First-principles data

compound, case, theory, remark, shortest Hf–O bond length [Å], length of the longest hafnium–oxygen bond [Å], Hf(surface)-Cl(adsorbate) bond distance [Å]
hydroxylated (-111) surface of monoclinic HfO2 with 2.3 terminal and 2.3 bridging OH groups per nm², "surface Hf atom (bonded to 6 O, and to Cl of the adsorbate; 1.9 Å below the adsorbate-free surface's top heavy atom; one of 2 alike) beside reacted PCl3 (split into Cl2P (on Hf and O) and Cl (on Hf)), coverage 0.76 per nm²", r²SCAN+rVV10, other products may be lower, 2.02, 2.25, 2.82